Simulation summary

underdense amorphous InGaZnO$_{4}$ of density 5.53 g/cm³, Zn atom (neighbours O at 1.89, 1.99 and 2.00 Å; H at 1.63 Å; nearest metal Zn at 2.77 Å; 1.63 Å from the defect) at interstitial H (charge -1; as H on metal; nearest metals Zn at 1.6 Å, Zn at 1.7 Å, Zn at 2.5 Å, Zn at 2.9 Å and Zn at 3.1 Å) by LAK ΔSCF on r2SCAN geometries (remark: not checked against measurements; a learned potential made the glass; usually not the lowest form at this charge; includes a lasting rearrangement of the glass; without the cell's charged background, about 0.2 eV higher per unit of positive charge) → E$_{B}$(Zn 2p) − ⟨E$_{B}$(Zn 2p, defect-free film)⟩ 0.09 eV
Si(100)-(2×1), with one H on each dimer atom, Mo(C6H6)2 adsorbed, 1.18 nm² cell by r2SCAN+rVV10 (remark: not checked against measurements; a structure isn't fully relaxed) → molecular adsorption energy (negative if bound) -0.59 eV
wurtzite AlN with Si on 12.5% of the cation sites and compensating vacancies on 4.17% of the cation sites, stress-free, one quasi-random Al40Si6N48 cell, uniform polarization reversal through the layered hexagonal structure by r2SCAN meta-GGA (remark: not checked against measurements) → polarization switching barrier 232.5 meV per formula unit, ΔE between final and initial polarization states, E$_{final}$ − E$_{initial}$, with dopants kept on their original sites 12.1 meV per formula unit, spontaneous polarisation along c, taken as half the switched charge 136.7 μC/cm2
wz-AlN:Mg,Si with 8.33% Mg and 8.33% Si as percentages of all cation sites, (0001) film, biaxial strain ε = +2%, one quasi-random cation arrangement in an Al$_{40}$Mg$_{4}$Si$_{4}$N$_{48}$ cell by r2SCAN+rVV10 → volumetric mass density 3.166 g/cm3, effective polar phonon frequency normal to the c axis 629 cm^-1, effective polar-mode frequency along the c-axis 589 cm^-1
cubic ZrN, C interstitial defect (C$_{\mathrm{i}}$), at the global minimum of its migration energy profile by r2SCAN meta-GGA (remark: not checked against measurements) → defect relaxation volume 11.2 Å3
RhAl (Pm$\bar{3}$m), suspended 1.46 nm diameter [100]-oriented nanowire, periodic Al$_{19}$Rh$_{19}$ cell of 38 atoms, current parallel to the wire, at 300 K by RPBE on rescaled r2SCAN geometries (remark: not checked against measurements) → ballistic conductance G$_{b}$ 10.1 G₀, area-specific ballistic conductance G$_{bal}$/A 0.451 ×10¹⁵ S/m², bulk-normalized ballistic conductance per area 0.942, CRTA conductivity divided by the bulk value at identical τ 0.765
amorphous indium gallium zinc oxide with an atomic ratio of In:Ga:Zn = 1:1:2, Zn atom (bonded to 4 O at 1.96 to 2.15 Å), pristine, quenched model 2 by HSE06 on r2SCAN geometries (remark: such values missed their lab check; a learned potential made the glass) → ⁶⁷Zn quadrupole coupling constant (C_Q) 19.4 MHz
bare Cu(111) slab, RuO4 adsorbed on a full inhibitor layer of acetic acid (bound by AcOH → C2H3O2* + ½ H2; 6.7 per nm²), less one molecule per cell,, 1.48 nm² surface unit cell by transition-state theory on rev-vdW-DF2//r2SCAN+rVV10 (remark: not checked against measurements; the inhibitors move aside, over an unknown barrier; with estimated vibrations) → molecular desorption activation energy from the local Arrhenius slope at 250 °C 1.54 eV, common logarithm of k$_{des}$ in s⁻¹ for the molecularly adsorbed species leaving intact at 150 °C -1.3, common logarithm of k$_{des}$ in s⁻¹ for the molecularly adsorbed species leaving intact at 250 °C 2.2, common logarithm of k$_{des}$ in s⁻¹ for the molecularly adsorbed species leaving intact at 350 °C 4.6
isolated neutral Xe–Ta diatomic system, most stable electronic state found, plus sign indicates excess positive charge on the Ta side by scalar-relativistic r2SCAN → dipole moment with the atoms 0.4 Å apart 1.56 D, dipole moment with the atoms 0.45 Å apart 3.47 D, dipole moment with the atoms 0.5 Å apart 2.88 D, dipole moment with the atoms 0.6 Å apart -2.11 D, dipole moment with the atoms 0.7 Å apart -5.49 D, dipole moment with the atoms 0.8 Å apart -5.20 D
the gas-phase reaction WCl4(OH)2 → WCl3(OH)2 + Cl by ωB97M(2)//PBE0-D3(BJ) → enthalpy of bond dissociation at 298 K 224.7 kJ mol⁻¹
SiH2(NEt2)2 adsorbed on hydroxylated anatase TiO2(001), with 4.7 terminal OH per nm², 0.39 intact molecules per nm² by r2SCAN+rVV10 (remark: the real surface's reconstruction is left out; at best metastable, as a reacted form is lower in r2SCAN+rVV10) → net charge of the adsorbed species by Bader partitioning 0.05 e, vacuum level shift ΔE$_{vac}$ due to adsorption -0.20 eV
KHg (P$\bar{1}$), r2SCAN-relaxed structure, a < b < c by LAK → ⟨v$_{F}$⟩ 5.39 ×10⁵ m/s
In adatom on freestanding 1T-PtSe$_{2}$ (monolayer) with an isolated Pt vacancy, relaxed adsorption geometry, approach from above by r2SCAN+rVV10 → Bader charge of In 0.69 e, Hirshfeld atomic spin moment, In 0.02 μ_B, spin moment of the whole cell (N↑ − N↓) 1 μ_B, shortest indium–selenium distance 2.84 Å
AlH(N(CH3)2) adsorbed on Al-terminated Al3Ti(110) by r2SCAN+rVV10//rev-vdW-DF2 (remark: the same calculation in rev-vdW-DF2 missed its lab check) → reaction energy to form it from solid aluminum and gaseous CH$_{4}$, NH$_{3}$ and H$_{2}$ 0.47 eV
gas-phase ion-pair formation e⁻ + ZrF(NMe2) → Zr(NMe2)⁺ (rearranged) + F⁻ + e⁻ by B2GP-PLYP-D3(BJ)//ωB97X-D3(BJ) (remark: not checked against measurements; a ground state's spin is unsure) → thermochemical threshold at 0 K 8.97 eV
amorphous indium magnesium oxide with In:Mg = 5:1 by TASK (remark: a learned potential made the glass; not checked against measurements) → average electron effective mass 0.264 mₑ
orthorhombic LaInO$_{3}$ by DD-PBE0 on r2SCAN+rVV10 geometries → calculated E$_{g}$ 4.7 eV
amorphous indium gallium zinc oxide with an atomic ratio of In:Ga:Zn = 10:1:1, O atom (bonded to 2 In and 1 Zn; 3.17 Å from the defect) at an O vacancy holding two H (charge +2; as one H on metal and a hydroxyl; the missing O was bonded to 3 In; nearest metals In at 1.8 Å, In at 2.3 Å, In at 2.3 Å, In at 3.2 Å and In at 3.6 Å) by LAK on r2SCAN geometries (remark: such values missed their lab check; a learned potential made the glass) → ¹⁷O quadrupolar coupling constant C_Q 3.69 MHz
gaseous MgF2, name: magnesium difluoride by PBE0-D3(BJ)//ωB97X-D3(BJ) → VIE 12.87 eV
gas-phase reaction SiH2(NMe2)2 → SiH2(NMe2) + NMe2 by a collision-limit estimate on ωB97M-V//PBE0-D3(BJ) (remark: not checked against measurements) → common logarithm of an upper bound on the high-pressure-limit rate constant in s⁻¹ at 200 °C -23.0, common logarithm of an upper bound on the high-pressure-limit rate constant in s⁻¹ at 300 °C -15.4, common logarithm of an upper bound on the high-pressure-limit rate constant in s⁻¹ at 400 °C -10.1
SiClN(CH$_{3}$)$_{2}$(ads) → N(CH$_{3}$)$_{2}$(ads) + SiCl(ads) on Si-terminated t-WSi$_{2}$(112) by rev-vdW-DF2 → transition-state N–Si bond length for the bond being broken 2.51 Å, imaginary frequency of the transition state (magnitude, rigid slab) 44 cm^-1, Bader charge on the adsorbate in the transition state (net) -0.76 e, ΔZPE‡ (forward) -0.04 eV
wz-AlN:Sr,Sn with 8.33% Sr and 8.33% Sn as percentages of all cation sites, stress-free, Al$_{40}$Sr$_{4}$Sn$_{4}$N$_{48}$ SQS supercell, one configuration, monodomain by HSE06 hybrid DFT (remark: not checked against measurements) → piezoelectric stress constant e33 1.31 C/m², piezoelectric stress constant e31 -0.54 C/m², piezoelectric stress constant e15 -0.40 C/m², effective thin-film piezoelectric coefficient e$_{31}$,f -0.99 C/m²
bare W(110) slab, reaction SiMe2(NMe2)2 → C6H17N2Si* + H* (by C-H scission; SiMe2(NMe2)2 = bis(dimethylamino)dimethylsilane), 1.13 nm² surface unit cell by RPBE//r2SCAN+rVV10 (remark: not checked against measurements) → ΔE$_{rxn}$ (separated reactants → adsorbed products) 0.34 eV
polar orthorhombic ZrO$_{2}$, substitutional Ba impurity at the Zr site (Ba$_{\mathrm{Zr}}$) by DD-RSH-CAM (remark: this charge state isn't settled) → nearest-neighbour Ba–O distance, charge state -2 2.33 Å, magnitude of the Ba displacement from its lattice site for defect charge -2 0.16 Å
an adlayer of CN on Si-terminated TiSi(210) (axes b < c < a), 0.97 nm² cell by rev-vdW-DF2 (remark: lies above a mixture of thinner and denser layers in rev-vdW-DF2) → electron work function at a surface coverage of 10.3 nm⁻² 7.99 eV, average QTAIM (Bader) charge per adsorbate at 10.3 nm⁻² -0.93 e
hydrogen-terminated AlN(000$\bar{1}$) surface, reaction Mg(C5H5)2(g) + H* → MgC5H5* + C5H6(g) (exchange with a surface group; the molecule's C atom bonds to the surface group's H atom, and the rest of the molecule stays on the surface) at a surface N atom, 0.75 ML H coverage, 1.00 nm² surface cell by rev-vdW-DF2//r2SCAN+rVV10 (remark: not checked against measurements) → adsorption energy before reaction (negative if bound) -0.68 eV, reaction energy ΔE, separated reactants → separated products -0.07 eV, ΔE$_{rxn}$ from the separated reactants to the adsorbed products, prior to desorption 0.36 eV
amorphous form of In$_{2}$O$_{3}$, In atom (neighbours O at 2.12, 2.14, 2.18, 2.21, 2.22 and 2.29 Å; nearest metal In at 3.00 Å; 4.63 Å from the defect) at an O vacancy holding one H (charge 0; as H on metal; the missing O was bonded to 3 In; nearest metals In at 1.6 Å, In at 2.1 Å, In at 2.4 Å, In at 3.1 Å and In at 3.8 Å) by r2SCAN meta-GGA (remark: not checked against measurements; a learned potential made the glass; this method's Ga and In couplings were 30 to 70% too small in two measured radicals; the isotropic part lacks core polarization; this form is never the stable one in HSE06) → ¹¹⁵In hyperfine tensor average (A$_{xx}$ + A$_{yy}$ + A$_{zz}$)/3 93.0 MHz, smallest-magnitude principal value of the ¹¹⁵In hyperfine tensor 89.0 MHz, principal hyperfine parameter A$_{ii}$ of ¹¹⁵In (second largest in magnitude) 89.0 MHz, ¹¹⁵In HFCC (largest-magnitude principal component) 102 MHz
interstitial H near the interface of amorphous Al2O3 on amorphous InGaZn4O7, 4.4 Å into the amorphous InGaZn4O7 from interface 2, bonded to 1 O at charge +1, bonded to 1 In + 1 Zn at charge -1 by HSE06 hybrid DFT (remark: one site in one model; shallow levels aren't counted) → q for E$_{VBM}$ ≤ E$_{F}$ ≤ E$_{CBM}$ in a-InGaZn$_{4}$O$_{7}$ 1 e
ZrO$_{2}$($\bar{1}$11) (monoclinic, fluorinated surface, 18.0 F/nm²), reaction Zr* + 4 F* + 2 Ga(NMe2)3(g) → Zr vacancy + ZrF2(NMe2)2(g) + 2 GaF(NMe2)2(g) at a top Zr atom (originally bonded to already come out onto the surface, 6.4 Å from its site, and has 6 F), reconstructed surface, 1.33 nm² cell by rev-vdW-DF2//r2SCAN+rVV10 (remark: r2SCAN+rVV10 missed its lab check on which materials etch; the surface has many rebuilt forms, and lower ones may exist; the surface is metastable, as it has a lower form) → energy of the overall reaction per atom removed 2.85 eV
gas-phase reaction [InCl2(NH2)]2 → 2 InCl2(NH2) by ωB97M(2)//PBE0-D3(BJ) (remark: not checked against measurements) → enthalpy of dissociation at 298 K 245.2 kJ mol⁻¹
β-Si$_{3}$N$_{4}$ (P6$_{3}$/m), substitutional Zr impurity at the Si site (Zr$_{\mathrm{Si}}$), charge -1, spin 1/2, about Cs symmetry, nucleus: Si with 4 N at 1.65 to 1.75 Å, 3.06 Å from the atom with the most spin, mean of 2 alike by PBEsol on HSE06 geometries → Voronoi spin population of the atom 0.013 electrons
Al-terminated γ-TiAl(110) with one Al atom replaced by Ga at a depth of 5.5 Å, Miller indices in the 4-atom cell setting by rev-vdW-DF2 → z(Ga) − z(top atoms of clean surface) -5.55 Å, shift of Ga from its lattice site 0.00 Å, distance between Ga and the closest Al atom 2.81 Å, distance between Ga and the closest Ti atom 2.82 Å, Bader charge on Ga -1.21 e, greatest distance moved by a host atom 0.01 Å